When perovskite CaTiO3 where K substitutes for 1 Ca and Nb substitutes for 1 Ti, per 8 formula units (single SQS, zero stress, space group P1) is calculated with r2SCAN+rVV10 (remark: not checked against measurements), the normalised weight w_O at the valence band edge is 0.96, the Ti contribution to the conduction band minimum is 0.85 and the Nb contribution to the conduction band minimum is 0.08. We ran r2SCAN+rVV10 on TiO2 in the rutile structure with In on 2 of the Ti sites and 1 O site left vacant in 16 formula units (minimum-energy configuration among those examined, symmetry P1, at zero applied stress) (remark: not checked against measurements; the rutile cell can't hold a distortion that may lower it) and found that its normalised weight w_O at the valence band edge is 0.99, its Ti contribution to the conduction band minimum is 0.91 and its O contribution to the conduction band minimum is 0.08. When perovskite BaTiO3 with 3 Nd for Ba and 3 Al for Ti in 8 formula units (one quasi-random cell, stress-free, space group P1) is calculated with r2SCAN+rVV10 (remark: not checked against measurements; 4f levels left out), the normalised weight w_O at the valence band edge is 0.98 and the Ti contribution to the conduction band minimum is 0.95. When TiO2 (anatase, 16 f.u.) with In on 1 of the Ti sites and 1 H in interstitial positions (lowest-energy ordering sampled, stress-free Pm structure) is calculated with r2SCAN+rVV10 (remark: not checked against measurements), the normalised weight w_O at the valence band edge is 0.96 and the Ti contribution to the conduction band minimum is 0.97. We ran r2SCAN+rVV10 on rutile-phase TiO2 containing 3 Sb and 1 Li in place of Ti atoms per 16 formula units (minimum-energy configuration among those examined, symmetry C2, at zero applied stress) (remark: not checked against measurements; the rutile cell can't hold a distortion that may lower it) and found that its normalised weight w_O at the valence band edge is 0.99, its Ti contribution to the conduction band minimum is 0.89 and its O contribution to the conduction band minimum is 0.08. We ran r2SCAN+rVV10 on rock-salt MgO with 1 Sc and 1 Li on Mg sites in a 16-formula-unit supercell (lowest-energy arrangement identified, zero stress, space group I4/mmm) (remark: not checked against measurements) and found that its normalised weight w_O at the valence band edge is 0.98, its O contribution to the conduction band minimum is 0.50 and its Mg contribution to the conduction band minimum is 0.47. We ran r2SCAN+rVV10 on perovskite BaTiO3 with 1 Sc substituting for Ti and 1 H interstitial per 8 formula units (minimum-energy configuration among those examined, symmetry P1, at zero applied stress) (remark: not checked against measurements) and found that its normalised weight w_O at the valence band edge is 0.99, its Ti contribution to the conduction band minimum is 0.90 and its O contribution to the conduction band minimum is 0.08. When rutile-phase TiO2 containing 2 Mg and 4 Sb in place of Ti atoms per 12 formula units (lowest arrangement found, stress-free, space group Pmmn) is calculated with r2SCAN+rVV10 (remark: not checked against measurements), the normalised weight w_O at the valence band edge is 0.99, the Ti contribution to the conduction band minimum is 0.78, the O contribution to the conduction band minimum is 0.12 and the Sb contribution to the conduction band minimum is 0.09.